Bi<sub>2</sub>S<sub>3</sub> [R-3m] / HSEsol / calculated band gap 1.01 eV; vs experiment: Bi2S3 (phase not stated): band gap = 1.3 eV (direct, approximate)
ZnSiO<sub>3</sub> [Ibam], -2.25% biaxial strain in the (001) plane / vdW-DF-C09 / calculated band gap 3.42 eV
Sn<sub>2</sub>CS<sub>2</sub> [I4/mmm] / LDA (VWN) / calculated band gap 0.00 eV
CuInS [Cmme] / PBE / calculated band gap 0.00 eV
ordered Ba<sub>0.75</sub>Ca<sub>0.25</sub> [Pm-3m] / LDA / calculated band gap 0.00 eV
SnTiCa<sub>2</sub>O<sub>6</sub> [P4mm], on the lattice of Pb2TiSnO6 / HSE06 / calculated band gap 3.48 eV
Hf<sub>2</sub>ZrPb<sub>3</sub>O<sub>9</sub> [P4/mmm], at 2.5 GPa / HSE06@PBE / calculated band gap 3.49 eV
NiAs-type CrAs [P63/mmc] / PBE / calculated band gap 0.00 eV; vs experiment: CrAs (MnP type, Pnma): band gap = 0 eV (a metal, no gap)
ordered Tl<sub>2</sub>CTe<sub>0.5</sub>Se<sub>0.25</sub>S<sub>0.25</sub> [R3m], +1% biaxial strain in the (11-20) plane / PBEsol / calculated band gap 0.00 eV
AlB5As6 [Pm] / HSEsol / calculated band gap 1.20 eV
Mo3Mn3Pt2 [P-6m2] / WC / calculated band gap 0.00 eV
Al4P3As [Amm2] / GW (G0W0@PBE) / calculated band gap 2.08 eV